Computed values

hybrid DFT (HSE06) predicts that Sr6Ni5O15 [R32] (temperature: 300) (remark: without scattering by spins) has a lattice thermal conductivity in its best direction at 300 K by the Boltzmann equation in HSE06 of 2.78 W/(m K), a mean lattice thermal conductivity with one isotope of each element at 300 K by the Boltzmann equation in HSE06 of 2.04 W/(m K), a lattice thermal conductivity along a at 300 K by the Boltzmann equation in HSE06 of 1.67 W/(m K), a lattice thermal conductivity along b at 300 K by the Boltzmann equation in HSE06 of 1.67 W/(m K) and a lattice thermal conductivity along c at 300 K by the Boltzmann equation in HSE06 of 2.78 W/(m K).
an optimally tuned hybrid (PBE-based) predicts that thortveitite (Sc2Si2O7) [C2/m, No. 12] has a theoretical excess of the least direct gap over the band gap, by the optimally tuned hybrid of 0.21 eV, a tuned share of exact exchange at short range of 33.1 % and a spread of the Wannier function that it's tuned on of 0.94 Å².
r²SCAN+U predicts that YbFe2F6 (ytterbium iron fluoride) [P42/mnm, No. 136] has an energy of formation of -2.99 eV per atom.
Boltzmann equation in r²SCAN+U predicts that Mg2FeAl3O8 (magnesium iron aluminum oxide) [Imm2, No. 44] (temperature: 300) (remark: without scattering by spins) has a mean lattice thermal conductivity at 300 K by the Boltzmann equation in r2SCAN+U of 28.30 W/(m K), a lattice thermal conductivity in r2SCAN+U at 300 K in the worst direction of 27.2 W/(m K) and a ratio of the best direction's lattice thermal conductivity to the worst's at 300 K by the Boltzmann equation in r2SCAN+U of 1.09.
r²SCAN+rVV10 predicts that K2Cd2W2Te4I3Cl3 [R3] (remark: with spin-orbit coupling) has an energy above competing phases of 76 meV/atom.
DFT (PBEsol) gives the (310) surface of Ta4O (tantalum oxide) [C2/m, No. 12] a surface energy of 2.22 J/m².
DFT (r2SCAN) gives Ti3SiC3 [P63/mmc] an energy of formation of -0.75 eV per atom.
DFT (r2SCAN) gives the (011) surface of W-Pt compound WPt [Pmma, No. 51] a work function of 4.91 eV.
DFT (r2SCAN) gives the Mg2SnGeSb4 (114) surface [I-4, No. 82] a surface energy of 0.57 J/m².
r²SCAN+U gives MgNi2O3 (magnesium nickel oxide) [Immm, No. 71] a free path beyond which half of the heat is carried at 300 K by the Boltzmann equation in r2SCAN+U of 327.3 nm and a share of the heat-carrying phonons' scattering that is by four-phonon collisions at 300 K by the Boltzmann equation in r2SCAN+U of 6.0 %.
DFT (r2SCAN) gives the (112) surface of DyPaNi2B8 [I4/mmm] (no spin) a surface energy of 2.46 J/m².
r²SCAN+D4 predicts that ScSbTe3 [R-3] has a bulk modulus of 49 GPa.
hybrid DFT (HSE06) gives GaAlGe2Si4Te2 [P3m1] a theoretical least direct gap of 1.62 eV.
strained cells' stresses (r²SCAN) gives CuGe2P3 [Cc, No. 9] (temperature: 600, bands: hse06, carriers: electrons, doping: 19) a longitudinal modulus, as AMSET was given it of 169 GPa.
r²SCAN+rVV10 predicts that Sb4As3Se [Pm, No. 6] has a density of 6.39 g/cm³, an energy above competing phases of 76 meV/atom, a cohesive energy of 2.88 eV/atom and a states at Fermi level of 0.36 per eV per atom.
DFT (r2SCAN) predicts that B19 Mg0.5Cd0.5 (spin-orbit: if heavy) has a resistivity at 300 K of a square wire 8 nm wide in r2SCAN, with any correction for spin-orbit coupling of 14.7 μΩ cm.
DFT (r2SCAN) predicts that the (10-18) surface of Ti5GeN4 [P63/mmc] has a work function of 3.65 eV.
r²SCAN+rVV10 predicts that CsAgSe (cesium silver selenide) [P63/mmc, No. 194] has a volume of 31.6 Å³ per atom.
r²SCAN's bands fitted to HSE06's (with spin-orbit coupling) gives BeCdSi2P4 [I-4, No. 82] a band gap of the bands used, in HSE06 with spin-orbit coupling of 2.01 eV.
Boltzmann equation in PET-MAD, on a structure that the potential relaxed and DFT didn't gives Be2GeO4 [R-3, No. 148] (temperature: 300) a share of the lattice thermal conductivity that is tunnelling between modes at 300 K by the Boltzmann equation in a learned potential of 1.75 %, a share of the heat-carrying phonons' scattering that is by four-phonon collisions at 300 K by the Boltzmann equation in a learned potential of 2.9 %, a free path beyond which half of the heat is carried at 300 K by the Boltzmann equation in a learned potential of 230.8 nm, a lattice thermal conductivity along a at 300 K by the Boltzmann equation in a learned potential of 25.80 W/(m K), a lattice thermal conductivity along b at 300 K by the Boltzmann equation in a learned potential of 25.80 W/(m K) and a lattice thermal conductivity along c at 300 K by the Boltzmann equation in a learned potential of 38.23 W/(m K).
linear response in r²SCAN gives Sr2Rh5B4 (strontium rhodium boride) [Fmmm, No. 69] (spin-orbit: if heavy) an electron-phonon coupling λ of 0.65.
Meep, on r²SCAN with the gap of HSE06 gives YBiCl6 [R3] a wire-grid extinction ratio at 193 nm of 39.2 dB and a wire-grid transmittance at 193 nm of 28 %.
r²SCAN+U gives Ca2Cu3O5 [Cmmm] a free path beyond which half of the heat is carried at 300 K by the Boltzmann equation in r2SCAN+U of 8.6 nm and a share of the heat-carrying phonons' scattering that is by four-phonon collisions at 300 K by the Boltzmann equation in r2SCAN+U of 15.6 %.
hybrid DFT (HSE06) gives orthorhombic perovskite BaCeO3 [Pnma, No. 62] a theoretical band gap of 4.13 eV. Measurements on it find a band gap of 3.2 eV (perovskite).